DFT results

We ran RPBE on Al incorporated on the Pt sublattice (Al_Pt) in orthorhombic PtSi [No. 62] (remark: not checked against measurements; the crystal distorts easily, so it may depend on the cell) and found that its defect formation energy relative to the lowest-energy Al site at the Pt-rich limit where a native defect becomes spontaneous is 2.30 eV, its defect formation energy relative to the lowest-energy Al site at the Si-rich limit where a native defect becomes spontaneous is 1.15 eV and its defect formation energy relative to the lowest-energy Al site, with chemical potentials halfway between their extremes is 1.73 eV.
When SiF₄ on O-terminated TiN(111), with a full O layer occupying the next N layer's sites (coverage 1.08 × 10¹⁴ cm⁻², molecular state) is calculated with r2SCAN+rVV10 (remark: an idealized termination), the total Bader charge summed over the adsorbate atoms, net of nuclear charge is -0.02 e and the change in surface work function due to the adsorbate is 0.05 eV.